DFT results

crystal & space group & case & theory & remark & result & experimental value \\
\hline
the reaction CHNC(CH3)NC* → CNC(CH3)NC* + H* on Ru(10-15) & - & - & optB88-vdW//rev-vdW-DF2 & not checked against measurements & reaction energy (each species adsorbed separately) -0.44 eV & - \\
amorphous InGaZnO$_4$ with 6.9 OH groups per square nanometer & - & reaction O-TaCl4* + H2O → O-TaCl3(OH)* + HCl (co-reactant's ligand exchange; following O-H* + TaCl5 → O-TaCl4* + HCl; the grafted Ta is bonded to one O and one OH of the surface), in-plane supercell area 1.16 nm² & HSE06-D3(BJ)//r2SCAN+rVV10 & r2SCAN+rVV10 missed its lab check on barriers; a higher saddle may lie on the way; one patch of a glass that a learned potential made & transition-state energy (relative to the separated reactants) 0.16 eV; reverse barrier (from an intermediate) 0.45 eV & - \\
Ti$_2$AlC MAX phase & P6$_3$/mmc, #194 & r2SCAN-optimized geometry & LAK + Boltzmann transport with a constant mean free path & the same calculation in r2SCAN missed its lab check; so anisotropic that a polycrystal's value can lie far from the mean & ordinary weak-field Hall coefficient at 295 K (negative if electron-like) (field along a) -3.09 ×10⁻¹⁰ m³/C; ordinary weak-field Hall coefficient at 295 K (negative if electron-like) (field along c) 2.10 ×10⁻¹⁰ m³/C; ordinary weak-field Hall coefficient at 295 K (negative if electron-like) (averaged over directions) -1.36 ×10⁻¹⁰ m³/C & - \\
tetragonal SnO$_2$ (P42/mnm) doped with 8.6×10²⁰ cm⁻³ F (1.56% of the O sites) & - & periodic neutral impurities, r2SCAN lattice of the undoped host, spin-orbit coupling neglected & TASK on r2SCAN geometries & the same calculation in HSE06 missed its lab check & Fermi level above the valence band edge 3.620 eV; rise of the absorption edge 1.133 eV; optical effective mass of the electrons 0.389 m_e; unscreened plasma energy 1.75 eV & - \\
Σ73 (830)[001] symmetric tilt grain boundary in fcc Cu & - & - & RPBE & the same calculation in r2SCAN missed its lab check & grain boundary energy 0.854 J/m² & - \\
bare Rh(111) & - & C atom (bonded to 3 H and C) of intact adsorbed EtOH, coverage 1.01 per nm² & PBEsol ΔSCF on r2SCAN+rVV10 geometries & - & core-level C 1s binding energy (from the Fermi level, calibrated to one measured line) 284.40 eV & - \\
[WO$_2$(C$_2$O$_4$)(OH)$_2$]²⁻ dissolved in water & - & distorted octahedral, singlet, ligand bound by 2 carboxyl O; ligand, in any protonation state: oxalate & B3LYP-D4/C-PCM with no outer waters & - & bond length from W to the ligand's carboxyl O 2.236 Å; bond length from W to oxo 1.748 Å; bond length from W to hydroxide 1.968 Å & - \\
MnP-type NiSi & Pnma, #62 & - & RPBE//rev-vdW-DF2 & - & energy of formation -0.47 eV per atom & formation enthalpy = -20.6 kcal/mol (298 K) \\
otherwise adsorbate-free GaN(10-10) surface & - & reaction Zn(C2H5)2(g) + NH2* → NH(ZnC2H5)* + C2H6(g) (exchange with a surface group; the two bonds swap partners) at a surface Ga atom, H adsorbed on a neighbouring N atom, 1.32 nm² slab cell & rev-vdW-DF2//r2SCAN+rVV10 & not checked against measurements & adsorption energy before reaction (negative if bound) -0.95 eV; reaction energy (from the separated reactants to the separated products) -1.41 eV; reaction energy (from the separated reactants to the adsorbed products, before desorption) -1.71 eV; desorption energy of the gaseous product 0.30 eV & - \\
amorphous SiO$_2$ surface bearing 4.1 OH groups per nm² & - & tricarbonyl(trimethylenemethane)ruthenium adsorbed on a full inhibitor layer of butylphosphonic acid (bound by BuPO3H2 + OH* → PC4H10O3* + H2O; 3.4 per nm²), 1.45 nm² periodic slab, gas held at 10 Pa & transition-state theory on optB88-vdW//r2SCAN+rVV10 & not checked against measurements; one patch of a glass that a learned potential made; the slab has a lower form; with estimated vibrations & log10 of the equilibrium fractional coverage by the intact molecule, ignoring reactions (250 °C) -6.2 & - \\
aqueous CN⁻ & - & singlet; ligand, in any protonation state: cyanide & B3LYP-D4/C-PCM with no outer waters & - & zero-point energy 12.9 kJ/mol & - \\
Σ37 (610)[001] symmetric tilt grain boundary in rock-salt TiN & - & - & r2SCAN meta-GGA & - & shortest N-N distance 2.82 Å; shortest N-Ti distance 1.91 Å; shortest Ti-Ti distance 2.80 Å & - \\
4H-SiC & - & Va$_{\mathrm{C}}$–Cl$_{\mathrm{C}}$, charge-state-specific ground-state geometry & HSE06 hybrid DFT & not checked against measurements & change in formation energy at a hydrostatic volume change of -1.5% (charge +3, Fermi level at the valence band top) 190 meV; change in formation energy at a hydrostatic volume change of +1.5% (charge +3, Fermi level at the valence band top) -198 meV; change in formation energy at -2% biaxial strain in the (001) plane (charge +3, Fermi level at the valence band top) 232 meV; change in formation energy at +2% biaxial strain in the (001) plane (charge +3, Fermi level at the valence band top) 39 meV; change in formation energy at -1% strain under uniaxial stress along [100] in the most favourable orientation (charge +3, Fermi level at the valence band top) 197 meV; change in formation energy at +1% strain under uniaxial stress along [100] in the most favourable orientation (charge +3, Fermi level at the valence band top) 47 meV & - \\
amorphous HfO$_2$ network & - & one H2 molecule, closest guest–host pair H···O at 1.74 Å, in one cell's bottleneck, bounded by a ring of 4 Hf plus 4 O and centred 1.8 Å from the nearest atom of the glass without the guest & transition-state theory on r2SCAN+rVV10 & not checked against measurements; a learned potential made the glass; for the intact gas, which may also react with the glass; uncertain by an order of magnitude or more; a real film may be far more permeable & log10 of the permeability in mol/(m s Pa) (that cell's, dilute gas, 25 °C) -42.8; log10 of the permeability in mol/(m s Pa) (that cell's, dilute gas, 200 °C) -32.1; log10 of the permeability in mol/(m s Pa) (that cell's, dilute gas, 400 °C) -26.7 & - \\
first intermediate (INT1) of NH$_3$-promoted hydrolytic Si–N scission in the SiN_x model cluster SiF$_3$-N(SiH$_3$)$_2$ in water & - & 3 further explicit waters, etchant at 1 mol/L, associative path; at this point: adduct & ωB97M-V/SMD//B3LYP-D4 & - & Si-N Wiberg bond order (bond to the leaving group) 0.74; intrinsic atomic orbital charge on the central Si 1.98 e; intrinsic atomic orbital charge on the leaving N -1.33 e; Si-O Wiberg bond order (new bond) 0.57 & - \\
GaN(0001) with an overlayer of Al$_2$O$_3$ & - & N atom (bonded to 3 Ga at 1.94 to 1.98 Å and 1 Al at 1.99 Å; 2.4 Å from the defect's centre; 0.7 Å into the GaN from the interface at the N face (000-1) of GaN) at interstitial H (charge -1; 2.2 Å into the GaN from the interface at the N face (000-1) of GaN) in a stack & PBEsol ΔSCF on HSE06 geometries & atoms' shifts narrowly missed their lab check; one small model of the interface; the glass has partly ordered & core-level N 1s binding-energy shift (relative to the same atom without the defect) -0.66 eV; initial-state part of the N 1s shift (relative to the same atom without the defect) -0.65 eV; final-state (screening) part of the N 1s shift (relative to the same atom without the defect) -0.01 eV & - \\
the reaction Ru(Me-amd)2(CO)2* → Ru(Me-amd)(CO)2* + Me-amd* on Ru/Si-terminated CsCl-type RuSi(110) & - & Me-amd: N,N'-dimethylacetamidinate & harmonic transition-state theory on r2SCAN+rVV10//rev-vdW-DF2 & the same calculation in rev-vdW-DF2 missed its lab check on barriers; DFT didn't follow the whole path & log10 of the forward rate constant in s⁻¹ (200 °C) 6.0; log10 of the forward rate constant in s⁻¹ (300 °C) 6.8; log10 of the forward rate constant in s⁻¹ (400 °C) 7.3; log10 of the backward rate constant in s⁻¹ (300 °C, per site at unit coverages) -16.7; log10 of the reaction probability per collision from the gas (300 °C) -2.9 & - \\
bond scission of adsorbed CH$_2$CHC(O)CHCHCCH that gives CHCHC(O)CHCHCCH* and H* on molybdenum (110) & - & - & rev-vdW-DF2 & not checked against measurements & reaction energy (each species adsorbed separately) -0.63 eV & - \\
clean (111) facet of Pt & - & reaction Ru(tmm)(CO)3 → Ru(tmm)(CO)2* + CO* (Ru(tmm)(CO)3 = tricarbonyl(trimethylenemethane)ruthenium) at a full inhibitor layer of bis(dimethylamino)dimethylsilane (bound by SiMe2(NMe2)2 → SiC6H17N2* + ½ H2; 1.2 per nm²), less one molecule per cell,, in-plane cell area 1.67 nm² & rev-vdW-DF2//r2SCAN+rVV10 & not checked against measurements & transition-state energy (relative to the separated reactants) -3.05 eV; activation barrier (from the adsorbed state) 0.30 eV; shift of the transition-state energy by the inhibitor (inhibited less uninhibited surface, each at its best site) -0.06 eV; reaction energy (from the separated reactants to the adsorbed products) -3.50 eV & - \\
amorphous form of In$_2$O$_3$ & - & In atom (bonded to 4 O; to 6 O without the defect; 3.09 Å from the defect) at an O vacancy holding two H (charge 0; as two H on metals; the missing O was bonded to 4 In; nearest metals In at 1.8 Å, In at 2.4 Å, In at 2.5 Å, In at 3.1 Å and In at 3.7 Å) & LAK on r2SCAN geometries & such values missed their lab check, which had only other elements; a learned potential made the glass & quadrupole coupling C_Q of ¹¹⁵In 222 MHz & - \\
polar orthorhombic HfO$_2$ (space group 29) with cation-site La at 12.5% and compensating O vacancies on 3.12% of the O sublattice & - & (111) layer biaxially strained by 0%, one Hf$_{28}$La$_4$O$_{62}$ quasirandom cell, no configurational averaging & DFT-LDA & not checked against measurements; the polar phase is strongly distorted & lattice constant a 5.199 Å; lattice constant b 5.046 Å; lattice constant c 5.112 Å & - \\
the gas-phase dissociation CH2FCHF2⁻ (in loosely held pieces) → CH2FCHF⁻ (as loosely held pieces) + F & - & parent molecule: 1,1,2-trifluoroethane & ωB97M-V//ωB97X-D3(BJ) & not checked against measurements; the ion is at best metastable & dissociation energy at 0 K 2.49 eV & - \\
amorphous In-Ga-Zn-O (In:Ga:Zn = 1:2:1) & - & Ga atom (bonded to 4 O; 3.91 Å from the defect) at interstitial H (charge -1; as a hydroxyl; nearest metals Ga at 2.4 Å, In at 2.5 Å, Ga at 3.0 Å, In at 3.3 Å and Ga at 3.3 Å) & r2SCAN meta-GGA & not checked against measurements; a learned potential made the glass; metals trap two of the electrons, and in HSE06 such forms are almost never as stable as charge +1; includes a lasting rearrangement of the glass; without the cell's charged background, about 0.2 eV higher per unit of positive charge; with the core hole its sign may differ & initial-state Ga 1s binding-energy shift (relative to its element's mean in the defect-free film) 0.30 eV; initial-state Ga 1s binding-energy shift (relative to the same atom without the defect) 0.08 eV & - \\
gas-phase reaction Zn(OiPr)2 → ZnH(OiPr) + Me2CO & - & - & CCSD(T)//PBE0-D3(BJ) & not checked against measurements & reaction enthalpy at 298 K 81.3 kJ/mol & - \\